{"formula": "Zn₂Mg₃Ba", "sg": "P6/mmm, No. 191", "case": "(10-11) facet", "xc": "r2SCAN meta-GGA", "surface formation energy [J/m^2]": 0.72}
{"formula": "Hf₄CN₃", "sg": "R-3m, No. 166", "case": "(01-18) facet", "xc": "r2SCAN meta-GGA", "surface formation energy [J/m^2]": 1.74}
{"formula": "Rb4Hf4Ge3O16", "sg": "R3m", "case": "(10-11) surface", "xc": "r2SCAN meta-GGA", "remark": "may be polar", "surface formation energy [J/m^2]": 0.76}
{"formula": "ReTiO₄", "sg": "P2/c, No. 13", "case": "(110) facet", "xc": "r²SCAN+rVV10", "surface formation energy [J/m^2]": 1.48}
{"formula": "Rb4Pt3S5", "sg": "R3c", "case": "(10-17) surface", "xc": "r2SCAN meta-GGA", "remark": "may be polar", "surface formation energy [J/m^2]": 0.36}
{"formula": "PbPt2GaAl3O11", "sg": "P63mc", "case": "(10-10) surface", "xc": "r2SCAN meta-GGA", "surface formation energy [J/m^2]": 1.67}
{"formula": "MgCuCsTe₃", "sg": "Cmcm, No. 63", "case": "(111) facet", "xc": "r²SCAN+rVV10", "remark": "perhaps lowered by a distortion", "surface formation energy [J/m^2]": 0.25}
{"formula": "Cu₂NaAsSe₄", "sg": "I-42m, No. 121", "case": "(001) facet", "xc": "r2SCAN meta-GGA", "surface formation energy [J/m^2]": 0.31}
{"formula": "Mn₂GeO₆", "sg": "C2/m, No. 12", "case": "(201) facet", "xc": "r2SCAN meta-GGA", "surface formation energy [J/m^2]": 0.40}
{"formula": "Na₃BSe₃", "sg": "P2₁/c, No. 14", "case": "(001) facet", "xc": "r2SCAN meta-GGA", "surface formation energy [J/m^2]": 0.20}
{"formula": "Na₅K₂F", "sg": "P-3m1, No. 164", "case": "(01-14) facet", "xc": "r2SCAN meta-GGA", "surface formation energy [J/m^2]": 0.18}
{"formula": "P₂O₅", "sg": "P4₁22, No. 91", "case": "(111) facet", "xc": "r2SCAN meta-GGA", "remark": "may be polar", "surface formation energy [J/m^2]": 0.26}
{"formula": "Pd₂MgBaO₆", "sg": "P-31m, No. 162", "case": "(0001) facet", "xc": "r2SCAN meta-GGA", "surface formation energy [J/m^2]": 0.71}
{"formula": "Pd₂Li₂H₃", "sg": "Cmmm, No. 65", "case": "(110) facet", "xc": "r2SCAN meta-GGA", "surface formation energy [J/m^2]": 0.96}
{"formula": "GeOS", "sg": "I2₁2₁2₁, No. 24", "case": "(112) facet", "xc": "r2SCAN meta-GGA", "surface formation energy [J/m^2]": 0.72}
{"formula": "Sc₆O₅N", "sg": "P4/mmm, No. 123", "case": "(112) facet", "xc": "r2SCAN meta-GGA", "surface formation energy [J/m^2]": 1.43}
{"formula": "B2 RhAl", "sg": "Pm-3m", "case": "(221) surface", "xc": "DFT (PBEsol)", "surface formation energy [J/m^2]": 2.41}
{"formula": "ordered Mg₀.₅Cd₀.₅S", "sg": "P-4m2, No. 115", "case": "(001) facet", "xc": "r2SCAN meta-GGA", "surface formation energy [J/m^2]": 0.69}
{"formula": "Co₂ZnO₄", "sg": "P2/m, No. 10", "case": "(10-2) facet, non-spin-polarized", "xc": "r2SCAN meta-GGA", "surface formation energy [J/m^2]": 1.35}
{"formula": "GaIrZrMg", "sg": "P-3, No. 147", "case": "(0001) facet", "xc": "r2SCAN meta-GGA", "surface formation energy [J/m^2]": 1.10}
{"formula": "SnGa₂ZnN₄", "sg": "I-4, No. 82", "case": "(110) facet", "xc": "r2SCAN meta-GGA", "remark": "may be polar", "surface formation energy [J/m^2]": 1.98}
{"formula": "BeLiSb", "sg": "P6₃mc, No. 186", "case": "(21-30) facet", "xc": "r²SCAN+rVV10", "surface formation energy [J/m^2]": 0.85}
{"formula": "Ag₄Mg₈Ca", "sg": "I4/mmm, No. 139", "case": "(100) facet", "xc": "r2SCAN meta-GGA", "surface formation energy [J/m^2]": 0.84}
{"formula": "ZnAgPSe₄", "sg": "I-4, No. 82", "case": "(301) facet", "xc": "r²SCAN+rVV10", "surface formation energy [J/m^2]": 0.40}
{"formula": "V₂C", "sg": "Pnma, No. 62", "case": "(101) facet", "xc": "r2SCAN meta-GGA", "surface formation energy [J/m^2]": 3.19}
{"formula": "W5Mo", "sg": "Cmmm", "case": "(130) surface", "xc": "r²SCAN+rVV10", "surface formation energy [J/m^2]": 4.06}
{"formula": "ordered MgTe₀.₇₅S₀.₂₅", "sg": "P3m1, No. 156", "case": "(11-20) facet", "xc": "r²SCAN+rVV10", "surface formation energy [J/m^2]": 0.41}
{"formula": "Ag2AuGe2Si3P6", "sg": "Cm", "case": "(100) surface", "xc": "r2SCAN meta-GGA", "surface formation energy [J/m^2]": 0.70}
{"formula": "CuMgSb", "sg": "I-4c2, No. 120", "case": "(112) facet", "xc": "r2SCAN meta-GGA", "remark": "may be polar", "surface formation energy [J/m^2]": 0.68}
{"formula": "chalcopyrite-type CuPN₂", "case": "(112) facet", "xc": "r2SCAN meta-GGA", "remark": "may be polar", "surface formation energy [J/m^2]": 1.63}
{"formula": "cubic Ti₃Sb", "case": "(110) facet", "xc": "r2SCAN meta-GGA", "surface formation energy [J/m^2]": 1.62}
{"formula": "Se₉Te₃", "sg": "R3, No. 146", "case": "(11-20) facet", "xc": "r²SCAN+rVV10", "surface formation energy [J/m^2]": 0.24}